DFT-r2SCAN predicts that Sc5Cu2Bi intermetallic (space group I4/mcm, #140) has a states at the Fermi level of 1.04 per eV per atom.
DFT-r2SCAN predicts that the platinum silver antimonide Pt6AgSb (space group Fm-3m, #225) has a states at the Fermi level of 0.64 per eV per atom.
DFT-r2SCAN predicts that the yttrium palladium platinum boride Y2Pd2Pt4B (space group I4/mmm, #139) has a states at the Fermi level of 0.45 per eV per atom.
r2SCAN+U predicts that CrSiO2 (space group P2/c, #13) has a states at the Fermi level of 0.16 per eV per atom.
DFT-r2SCAN predicts that the lanthanum indium antimonide La10In3Sb3 (space group P-62m, #189) has a states at the Fermi level of 0.61 per eV per atom.
DFT-r2SCAN predicts that Sr3Zn3Si2 (space group Cmcm) has a states at the Fermi level of 0.44 per eV per atom.
DFT-r2SCAN gives Sc4SiC2Bi (space group P-6m2, #187) a states at the Fermi level of 0.30 per eV per atom.
DFT-r2SCAN gives GaHf4AsN2 (space group P-6m2, #187) a states at the Fermi level of 0.33 per eV per atom.